{"compound": "Bi2MgSr", "space_group": "I4/mmm", "method": "r2SCAN", "heat of formation [eV/atom]": -0.72}